crystal	symmetry	system	theory	remark	energy of substitution [eV]
kesterite Cu2ZnSnS4	-	Ga_Cu (site 1 of 2), 1 out of 10	r2SCAN+SOC	-	1.25
RbHS	R3m	Ra substituting for Rb, 1 in 12	HSE06	doubtful: it includes the strain energy of another functional's geometry	0.86
monoclinic YCo3O6	C2/m	Cd_Co (site 1 of 2), 1 out of 9	PBEsol	-	2.26
monoclinic Pt6Ni5Si	C2/m	Ag_Ni (site 3 of 3), 1 out of 15	r2SCAN	doubtful: the run may have ended in a false, metastable or unconverged electronic or spin state	0.81
trigonal NbWMoS6	P3m1	Sb_S (site 1 of 6), 1 out of 24	vdW-DF2	doubtful: it includes the strain energy of another functional's geometry	2.85
monoclinic SnTiNb2S8	C2	Bi_Sn, 1 out of 4	HSE06+D3(BJ)	doubtful: the cells may differ in a second way, such as a distortion that only some of them made, so their differences needn't come from the stated change	0.51
triclinic TaMoCo3Al7	P1	Pb_Al (next to 10 Al, 1 Mo and 1 Ta), 1 out of 21	MS-PBEl	doubtful: it includes the strain energy of another functional's geometry	1.72
Cr3Si-type V3Ge	-	Re_Ge, 1 out of 8	HSE06	-	0.41